formula  space group  theory  real part of the relative permittivity at 633 nm  Im(ε) at 633 nm
Co2N  Cmmm  r²SCAN  -1.4  30
InPd5Ca2Ge2  P4/mbm  r²SCAN  -8.7  13
Sc4RuAl3  P4/mmm  r²SCAN  2.2  28
TiW3P4  Pm  r²SCAN  3.3  24
CdPbTl4O8  R3m  r²SCAN  2.5  0.82
Ir2Rh4La  I4/mmm  r²SCAN  -7.8  28
ZnLa3O  Imma  r²SCAN+rVV10  -7.0  22
Ga2Au2Sr  P4/nmm  r²SCAN  -14  20
Y3In3Al2  Cmcm  r²SCAN  1.3  20
Ga4AuPt3Ca2  P-4m2  r²SCAN  -12  11
Bi2PdMg2  Ibam  r²SCAN  -1.9  6.5
CaCuZnSi2  I-4m2  r²SCAN  4.7  15